When Cs2NaFeH6 [P-3m1, trigonal] is calculated with optPBE-vdW (remark: doubtful: it includes the strain energy of another functional's geometry), the energy of formation is -0.17 eV/atom.
We ran LDA on irarsite (IrAsS) [P2_13, cubic] (remark: doubtful: it includes the strain energy of another functional's geometry) and found that its energy of formation is -0.72 eV/atom.